{"formula": "monoclinic SbGaSe₂Te", "sg": "Cm, No. 8", "xc": "r2SCAN+rVV10", "theoretical band gap [eV]": 0.00}
{"formula": "AgHf2N3", "sg": "R-3m", "xc": "PBEsol", "theoretical band gap [eV]": 1.64}
{"formula": "zinc-blende GaAs(110) surface", "case": "10.0 Å film", "xc": "HSE06@PBE", "theoretical band gap [eV]": 1.36, "experiment": "bulk GaAs (F-43m): band gap = 1.43 eV (bulk)"}
{"formula": "orthorhombic Al₂GaAs₃", "sg": "Cmc2₁, No. 36", "xc": "HSE06", "theoretical band gap [eV]": 2.02}
{"formula": "monoclinic Na₂PS₃", "sg": "C2/m, No. 12", "xc": "HSE06@PBE", "theoretical band gap [eV]": 3.86}
{"formula": "rhombohedral ZnTlGaO₄(112̄0) surface", "sg": "R3m, No. 160", "case": "5.1 Å film", "xc": "PBEsol", "theoretical band gap [eV]": 0.69}
{"formula": "monoclinic HfSnO₄", "sg": "P2₁/m, No. 11", "xc": "r2SCANh", "theoretical band gap [eV]": 4.49}
{"formula": "tetragonal AlBP₂", "sg": "P4̄m2, No. 115", "xc": "GW (G₀W₀@PBE)", "theoretical band gap [eV]": 1.44}